Simulation summary

(2×2)-O/Ru(0001) (0.25 ML, hcp hollow), surface Ru atom (bonded to 9 Ru, and to N of the adsorbate; 1.1 Å below the adsorbate-free surface's top heavy atom) beside reacted SiH3(NEt2) (split into C4H11NSi (on O and Ru) and 2 × H (on Ru)), coverage 0.99 per nm²; PBEsol ΔSCF on r2SCAN+rVV10 geometries (remark: its lab check passed, but had no case like this; other products may be lower); core-level Ru 3d5/2 binding energy (from the Fermi level, calibrated to one measured line): 279.95 eV; core-level Ru 3d5/2 binding-energy shift (relative to the substrate's own line): -0.04 eV
interstitial O in amorphous In-Ga-Zn oxide (In:Ga:Zn = 2:1:3), at a site where it rests at charge 0 as a peroxide ion, with O bonded to Zn at 1.98 Å, Zn at 2.06 Å, Zn at 2.07 Å, and O bonded to Zn at 1.92 Å, In at 2.20 Å; HISS (remark: a learned potential made the glass; not checked against measurements, and a related check on crystals missed; a single hole may be bound too weakly; one site in one model); transition level below conduction band (0/-1): 0.69 eV; transition level below conduction band (-1/-2): 1.62 eV; transition level above valence band (0/-1): 2.46 eV; transition level above valence band (-1/-2): 1.52 eV
C diffusion along the Σ7 (321)[-111] symmetric tilt grain boundary in fcc Cu; DFT-PBEsol (remark: the same calculation in r2SCAN missed its lab check); activation energy including any defect formation (along [-111]): 0.87 eV; activation energy including any defect formation (along [1-45]): 0.87 eV; activation energy in the easiest direction minus the bulk's: -0.33 eV; activation energy in the easiest direction minus the bulk's, plus the segregation energy: -1.07 eV
a-InZnO (In:Zn = 1:2), O atom (bonded to 4 Zn; to 5 Zn without the defect; 2.51 Å from the defect) at an O vacancy with one H 2.9 Å away (charge -1; as H on metal; the missing O was bonded to 4 Zn; the metals nearest to the vacant site are Zn at 1.5 Å, Zn at 1.6 Å, Zn at 1.8 Å, Zn at 2.3 Å and Zn at 3.2 Å); HSE06 on r2SCAN geometries (remark: such values missed their lab check; a learned potential made the glass; it may ionize in a larger cell; metals trap two of the electrons, and in HSE06 such forms are almost never as stable as charge +1; the sign means little, as η is near 1); quadrupole coupling C_Q of ¹⁷O: 2.73 MHz